Computed values

r2SCAN+rVV10 run on Cs2ZnSi2P4 (C222) finished: net moment = 0.00 μB/atom
PBE0 run on CsSnF5 (P4/mmm) finished: net moment = 0.00 μB/atom
GGA-PBE run on RbAlPCl7 (R3) finished: net moment = 0.00 μB/atom
r²SCAN run on ZnPS3 (P42) finished: net moment = 0.00 μB/atom
GGA-PBE run on La2ErO3(BO3) (C2/m) (remark: 4f moments left out) finished: net moment = 0.00 μB/atom
r²SCAN run on Ba3La2Cu4O10 (barium lanthanum copper oxide) (I4mm) finished: net moment = 0.00 μB/atom
r2SCAN+rVV10 run on BaICl (Pnma) finished: net moment = 0.00 μB/atom
r²SCAN run on TiTaB4 (titanium tantalum boride) (Cmcm) finished: net moment = 0.00 μB/atom
r²SCAN run on ReMnAl4 intermetallic (P4/mmm) finished: net moment = 0.52 μB/atom
r²SCAN run on NaPbScF6 (sodium lead scandium fluoride) (C2/c) finished: net moment = 0.00 μB/atom
GGA-PBE run on ordered Rb0.4Na1.6O (I4/mmm) finished: net moment = 0.00 μB/atom
r2SCAN+rVV10 run on dicopper sulfide (P4/nmm) finished: net moment = 0.00 μB/atom